DFT results

formula; symmetry; system; method; remark; result
dried amorphous SiO2, with strained, exposed Si and 1.4 free OH per nm²; -; "Cl atom (bonded to Ta; one of 5 alike) of intact adsorbed TaCl5, coverage 0.69 per nm²"; PBEsol ΔSCF on r²SCAN+rVV10 geometries; "not checked against measurements; one small patch, and a learned potential made the glass; the surface is metastable, as it has a lower form; at best metastable, as a reacted form is lower; a bond of the surface opens"; Cl 2p3/2 CLS relative to gas-phase TaCl5 (Cl bonded to Ta, averaged over 5 atoms) -2.79 eV
free-standing 2H-MoTe2 monolayer with an adsorbed Sc atom; -; -; rev-vdW-DF2; "the same atoms are lower as another defect; such values missed their lab check"; "E(0/+) - E_VBM 0.62 eV; E_CBM - E(0/+) 0.49 eV; position of the +1/0 defect transition level relative to E_vac -4.46 eV"
α-Al2O3; R-3c; Zr on Al's site next to interstitial H, charge -1, spin 1/2, about C1 symmetry, nucleus: Zr with 1 H at 1.77 Å and 6 O at 2.07 to 2.22 Å, part of the defect and with the most spin; DD-PBE0 on HSE06 geometries; not checked against measurements; quadrupole interaction constant eQV_zz/h for zirconium-91 -48.0 MHz
the gas-phase addition VOCl3 + Si2H6 → V(SiH3O)(SiH3)Cl3; -; -; ωB97X-D3(BJ); a species has a lower, rearranged form; "reaction entropy ΔSr (298 K, 1 bar) -137.4 J/(mol K); ZPE contribution to the enthalpy of reaction 7.5 kJ/mol"
HfO2; Pca21; complex formed by a Zr substitutional on Hf and a La substitutional on Hf (Zr_Hf–La_Hf), charge 0, spin 1/2, about C1 symmetry, nucleus: O with 1 O at 2.08 Å and 4 Hf at 2.19 to 2.32 Å, 2.08 Å from the atom with the most spin; HSE06; "a lower, rearranged state exists; the electron may be partly the host's own"; "¹⁷O A_iso -70.9 MHz; ¹⁷O anisotropic HFCC A_aniso (A∥ = A_iso + 2A_aniso) -64.6 MHz; ¹⁷O quadrupole coupling constant -6.29 MHz; asymmetry of the EFG tensor 0.25; spin density integrated over the atom's Voronoi cell 0.393 electrons; Ns↑ − Ns↓ in the atom's PAW sphere 0.011 electrons"
interstitial Ti near the interface of SiO2 on Si(001) (model 2); -; 1.0 Å into the Si from interface 1, bonded to 3 O + 1 Si at charge +2, bonded to 3 O + 1 Si at charge -1, Fermi level at the VBM of Si, against hcp Ti; HISS; "one site in one model; a hybrid's energy for a metal is a doubtful reference; not checked against measurements"; "E^f (q = +1) -1.59 eV; E^f (q = 0) -0.06 eV; E^f (q = -1) 0.51 eV"
β-Si3N4(10-10) surface terminated with 4.5 NH2 and 4.5 NH per nm²; -; band of the rock of NH2 bonded to Si (2 modes per cell) at the reacting site before the step N-H* + SiMe3(NMe2) → N-SiMe3* + HNMe2, slab model with a cell area of 1.3 nm²; rev-vdW-DF2; such values missed their lab check in r2SCAN+rVV10; mean harmonic wavenumber weighted by IR intensity 921 cm⁻¹
hydrogen-passivated (2×1) reconstruction of the germanium (001) surface, outside the reaction site; -; "reaction Si3H8(g) → Si2H5* + SiH3* (dissociative adsorption; Si2H5 goes to the Ge atom and SiH3 to the Sn atom) at the two atoms of one dimer (bare Ge and bare Sn), 2.56 nm² simulation cell"; HSE06-D3(BJ)//r²SCAN+rVV10 with a ωB97M-V cluster correction; "r2SCAN+rVV10 missed its lab check on barriers; one fragment hasn't reached its own site; other bonds change too"; reverse reaction barrier 0.39 eV
Sb on S's site in free-standing monolayer 1T-ZrS2; -; -; HSE06; such sites, shapes and spins missed their lab check; "total magnetic moment (spin only) in charge state +2 1 μ_B; nearest-neighbour Sb–S distance in charge state +2 2.51 Å; Sb Bader charge, charge state +2 0.21 e; total magnetic moment (spin only) in charge state +1 0.0 μ_B; nearest-neighbour Sb–S distance in charge state +1 2.57 Å; Sb Bader charge, charge state +1 -0.13 e"
Mn substituting for Al at the Σ5 (310)[001] symmetric tilt grain boundary in θ-CuAl2; -; with 2.2 solute atoms per square nanometre; LDA; may include another fault beside the boundary; m_Mn, magnetic moment of the Mn solute 3.17 μ_B
ordered ZnSe0.25S0.75; P-43m; Ge substitutional on S (Ge_S), ordered alloy, under the most favorable growth conditions for the defect, Δμ_Ge = 0 eV and Δμ_S = -1.97 eV relative to the elemental phases; r²SCAN with HSE06 band edges; not checked against measurements; defect formation energy at mid-gap 2.27 eV
gas-phase adduct of MoCl4 with CH3CH2OH preceding protonolysis to Mo(CH3CH2O)Cl3 and HCl; -; S = 1; ωB97X-D3(BJ); -; "hydrogen–chlorine distance for the bond that the reaction forms 2.67 Å; Mayer bond order for the hydrogen–chlorine bond established in the course of the reaction 0.00"
ZrS2-supported HfSSe layer (Se-Hf-S bottom to top) in AbC AbC registry; -; sites labeled bottom to top, uppercase for anions and lowercase for cations, strained to the same lattice parameter; LDA; not checked against measurements; "vdW gap d_vdW (atomic plane to atomic plane) 2.801 Å; electrostatic potential step Δφ across the slab (vacuum above minus below) 86.6 mV; wavenumber of the rigid-layer shear mode 21.4 cm⁻¹; rigid-layer breathing mode frequency 40.5 cm⁻¹"
pristine Ru(0001); -; "band of the C-H stretch of CH2 bonded to C and two Ru (the lower in wavenumber of 2 such; 2 modes per cell) at the reacting site after the step Et* → CH2=CH2* + H* (earlier: Et is adsorbed alone), slab model with a cell area of 1.0 nm²"; PBEsol; "not checked against measurements; the product may have lower forms"; IIR per cell (E ⊥ surface) 0.3 km/mol
single oxygen vacancy near the interface between (100)-oriented orthorhombic Hf0.5Zr0.5O2 and the amorphous Al2O3 beneath it; -; 4.6 Å into the orthorhombic Hf0.5Zr0.5O2 from interface 2, at a site bonded to 1 Hf + 2 Zr, Fermi level at the VBM of orthorhombic Hf0.5Zr0.5O2, against O2 molecules; HISS; "one site in one model; not checked against measurements"; "E^f (q = +2) -2.00 eV; E^f (q = +1) 2.18 eV; E^f (q = 0) 6.92 eV; E^f (q = -1) 12.91 eV; E^f (q = -2) 18.74 eV"
Mo(110)/m-HfO2(010)/Mo(110) stack with 5.6 extra O atoms per nm²; -; "added Ti atom (bonded to 7 O at 1.92 to 2.32 Å; 3.2 Å into the monoclinic HfO2(010) from the electrode's outer plane) at Ti on Hf's site (3.2 Å into the monoclinic HfO2(010) from the electrode's outer plane) in a stack"; r²SCAN; one small model of the interface; "ground-state Bader charge of Ti 2.31 e; electron gain on the core-hole atom in bands within about 1 eV of the Fermi level 1.29"
Al/Co-terminated CoAl(110) with one Co atom 4.1 Å below the surface replaced by Zr; -; -; rev-vdW-DF2; -; "z(Zr) − z(top atoms of clean surface) -3.97 Å; off-site relaxation distance of zirconium 0.17 Å; distance between Zr and the closest Al atom 2.63 Å; distance between Zr and the closest Co atom 2.67 Å; net Bader charge of Zr 0.82 e; largest shift in a host atom's position 0.35 Å"
gas-phase adduct of Ru(CO)3 with PH3 preceding oxidative addition to form RuH(PH2)(CO)3; -; in the singlet electronic state; ωB97M-V//ωB97X-D3(BJ); not checked against measurements; enthalpy change from the free reactants at 298 K -150.2 kJ/mol
oxygen-deficient ZrO2 in the antipolar Pbca phase, with 3.12% of oxygen sites empty and no charge compensation; -; epitaxially constrained to the polar phase's -2% biaxially strained (001) plane, in its own most stable orientation, Zr32O62 cell; r²SCAN+rVV10; not checked against measurements; total energy difference with respect to the Pca2_1 ferroelectric film -41.5 meV per formula unit
interstitial O near the interface of HfO2 on Ge(001); -; 5.9 Å into the amorphous HfO2 from interface 1, the upper (001) face of Ge against HfO2, bonded to 3 Hf + 1 O at charge 0, bonded to 3 Hf at charge -2, Fermi level at the VBM of Ge, against O2 molecules; HISS; "one site in one model; not checked against measurements"; "E^f (q = 0) 0.78 eV; E^f (q = -1) 1.84 eV"
amorphous In-Ga oxide (In:Ga = 1:1); -; "In atom (neighbours O at 2.08, 2.15, 2.16, 2.22 and 2.44 Å; H at 1.82 Å; nearest metal Ga at 3.03 Å; 1.82 Å from the defect) at an O vacancy holding one H (charge -1; as H on metal; the missing O was bonded to 3 In and 1 Ga; nearest metals In at 1.6 Å, Ga at 1.7 Å, In at 2.4 Å, In at 2.4 Å and Ga at 3.6 Å)"; r²SCAN ΔSCF; "not checked against measurements; a learned potential made the glass; metals trap two of the electrons, and in HSE06 such forms are almost never as stable as charge +1; without the cell's charged background, about 0.2 eV higher per unit of positive charge"; XPS chemical shift ΔEb of the In 3d level relative to its mean in the defect-free film -0.01 eV
ordered Hf0.5Zr0.5O2; Pc; complex formed by an O monovacancy and an Y substitutional on Zr (V_O–Y_Zr), at an O site coordinated by 1 Hf and 2 Zr (mean distance 2.11 Å), magnetic moment 0 μB in charge state -1 and 1 μB in charge state -2, metastable configuration in charge state -1; DD-r²SCAN; "one charge is never the lowest (negative U); the pair isn't bound at some charges; the host also self-traps holes; such values missed their lab check"; emission bandwidth at 0 K for hole capture by a center of charge -2 0.50 eV
Ti2AlC; P63/mmc; Y substitutional on Al (Y_Al); r²SCAN; not checked against measurements; solution energy of Y relative to bulk Y and bulk Al 1.64 eV
reaction of HfF3I with HI to form HfF2I2 and HF in the gas phase; -; -; transition-state theory with Eckart tunneling on r²SCAN-D4//ωB97X-D3(BJ); the same calculation in ωB97M-V missed its lab check on rates; "log10 k_HPL at 100 °C (k in cm³/molecule/s) -16.7; log10 k_HPL at 200 °C (k in cm³/molecule/s) -15.9; log10 k_HPL at 300 °C (k in cm³/molecule/s) -15.4; log10 k_HPL at 400 °C (k in cm³/molecule/s) -15.1"